DFT results

crystal & system & functional & local magnetic moment in the atomic spheres of the Ti at 10.02 fs [μB] & local magnetic moment in the atomic spheres of the Ti at 21.41 fs [μB] & local magnetic moment in the atomic spheres of the Ti at 34.43 fs [μB] & local magnetic moment in the atomic spheres of the Ti at 47.39 fs [μB] & local magnetic moment in the atomic spheres of the Ti at 67.04 fs [μB] & local magnetic moment in the atomic spheres of the Ti at 86.69 fs [μB] \\
\hline
initially bare TiN(100), then modified (N replaced by O: 8.4 per nm²) & recoil ejection of Ti from the surface, kick along the outward normal to the Ti atom, which has 2 Ti-N and 3 Ti-O bonds to the surface and lies 0.36 Å below the highest atom, 0.71 nm² cell at 0 K, one trajectory after a recoil of 6.922 eV & r2SCAN molecular dynamics & 0.94 & 1.54 & 1.89 & 2.13 & 2.34 & 2.39 \\